DFT results

GGA-PBE gives Cr₂LaKO₆ in P4/mmm, No. 123 an atomic volume of 11.4 A^3/atom.
PET-OMat-S (machine-learned potential) predicts that ordered Ge₀.₁Si₀.₉ in Imm2, No. 44 has an atomic volume of 20.7 A^3/atom.
GGA-PBE predicts that AlNbTi₂C₂ in P3m1, No. 156 (external pressure of 9 GPa) has an atomic volume of 12.4 A^3/atom.
optB88-vdW predicts that AlTa₆SiC₄ in P6̄m2, No. 187 has an atomic volume of 13.1 A^3/atom.
r²SCAN predicts that BaTiO2S in P4/mmm has an atomic volume of 16.2 A^3/atom.
PET-MAD-S 1.6 (machine-learned potential) predicts that WHfO₅ in Pmma, No. 51 (external pressure of 10 GPa) has an atomic volume of 12.0 A^3/atom.
r²SCAN predicts that Zn₅MgO₆ in P3m1, No. 156 (+1% uniaxial strain parallel to [11̄00]) has an atomic volume of 11.9 A^3/atom.
GGA-PBEsol predicts that ordered In₀.₅Ga₀.₅Se in P4/mmm, No. 123 ((001) plane strained biaxially by +4.5%) has an atomic volume of 23.6 A^3/atom.